monoclinic NiCo₃Ti₄Si₄ (No. 6) by LDA (remark: doubtful: it includes the strain energy of another functional's geometry) → mixing energy relative to TiCoSi and TiNiSi in the Pnma structure 4.915 meV per atom
hexagonal Rh₃W (No. 194) by LDA (VWN) → DOS near EF (about ±0.4 eV) 0.711 states/eV per atom
monoclinic Al₄GaNAs₄ (No. 8) by r²SCAN → unit-cell parameter a 12.71 Å, b lattice parameter 3.828 Å, cell length c 9.398 Å, conventional unit cell angle β 120.3 deg
triclinic Hg₃Cd₃Se₂Te₄ (No. 1), bismuth incorporated on the tellurium sublattice (Bi_Te) (4-fold site), site fraction 1/8 by HSE06 (remark: doubtful: it includes the strain energy of another functional's geometry) → substitution energy E_sub 1.5 eV
ZnCuSrGe₂, (100)-oriented slab, ~9 Å thick, indexed on the ordered crystal's axes by GGA-PBEsol → electron work function 3.9 eV
monoclinic PtVSe₃Te (No. 6), freestanding sheet, 1L nanosheet by rVV10 → formation enthalpy -0.3 eV atom⁻¹
tetragonal Ga₃Rh (No. 136), (100) surface plane, 6.5 Å thin film by r²SCAN → γ_surf 1.5 J m-2
monoclinic Sn₂AgAu (No. 11), (010) surface plane, 4.3 Å thin film by HSE06 → theoretical VBM–CBM gap 0.0 eV